DFT results

formula  space group  case  functional  remark  result
LaGaAl  -  (100)-cut slab, about 13 Å thick, orientation given in the ordered crystal's axes, with indium in place of the outermost aluminum  vdW-DF-C09  -  density of states N(E) averaged over approximately E_F ± 0.2 eV 0.941 states/eV per atom
tetragonal NbSiAs  P4/nmm, no. 129  -  PBEsol  -  density of states N(E) averaged over approximately E_F ± 0.2 eV 0.199 states/eV per atom
cubic Fe3Ge(111) surface  Pm-3m, no. 221  film 10.5 angstroms in thickness  LDA  -  density of states N(E) averaged over approximately E_F ± 0.2 eV 0.723 states/eV per atom; spin polarization near the Fermi level -40.04 %; max. atomic spin moment m_s 2.485 Bohr magnetons
bcc W(111) surface  -  film 14.6 angstroms in thickness  PBE  -  density of states N(E) averaged over approximately E_F ± 0.2 eV 0.426 states/eV per atom
orthorhombic TiIrSi2(100) surface  Pmn21, no. 31  film 7.8 angstroms in thickness  PBE  -  density of states N(E) averaged over approximately E_F ± 0.2 eV 0.573 states/eV per atom
Ru2Ir  -  (0001)-cut slab, ~13 Å thick ({111} of the parent cubic lattice), outermost Ru replaced by Fe  PBEsol  -  density of states N(E) averaged over approximately E_F ± 0.2 eV 1.231 states/eV per atom; spin polarization near the Fermi level -30.98 %; max. atomic spin moment m_s 2.694 Bohr magnetons
YP  Fm-3m  (001) surface, 14.0 Å film  LDA  -  density of states N(E) averaged over approximately E_F ± 0.2 eV 0.112 states/eV per atom
monoclinic Mn2Fe3(100) surface  C2/m, no. 12  film 3.5 angstroms in thickness  LDA  doubtful  density of states N(E) averaged over approximately E_F ± 0.2 eV 1.849 states/eV per atom
tetragonal CuBiOTe  P4/nmm, no. 129  -  PBEsol+D3  doubtful  density of states N(E) averaged over approximately E_F ± 0.2 eV 0.082 states/eV per atom
orthorhombic ordered NiGe0.5Si0.5  Pmn21, no. 31  -  AM05  -  density of states N(E) averaged over approximately E_F ± 0.2 eV 0.279 states/eV per atom
GeP3  R-3m  (10-11) surface, 5.1 Å film  PBE  doubtful: the k-mesh, or the interpolation on it, may be too coarse  density of states N(E) averaged over approximately E_F ± 0.2 eV 0.225 states/eV per atom
hcp Ag  P63/mmc  (0001) surface, 9.6 Å film  LDA+SOC  -  density of states N(E) averaged over approximately E_F ± 0.2 eV 0.313 states/eV per atom